F-for-O substitution in amorphous Ga-Zn oxide with 1 Ga to every 2 Zn, charge state +1, fluoride ion, F–Zn bond lengths 1.98 and 1.99 Å
functional: r2SCAN
remark: a learned potential made the glass
highest harmonic wavenumber of the defect's atoms, with the host held: 382 cm-1
Bader charge of that F: -0.78 e

F on O's site in amorphous InGaZnO4 of low density (5.24 g/cm³), charge +1, as a fluoride ion, with F bonded to In at 2.17 Å, In at 2.28 Å, In at 2.37 Å
functional: r2SCAN
remark: a learned potential made the glass; it settled at another place or with other bonds
highest harmonic wavenumber of the defect's atoms, with the host held: 371 cm-1
Bader charge of that F: -0.82 e